crystal; symmetry; case; theory; shortest P-Ni distance [Å]; distance of P from the nearest ideal Si site (a vacated one) [Å]
Ni2Si; Pnma; P bound to the Ni vacancy, the lowest of the inequivalent Ni sites, P next to 8 Ni, one Si atom moved from its own site to a site of Ni; DFT (r2SCAN); 2.15; 0.25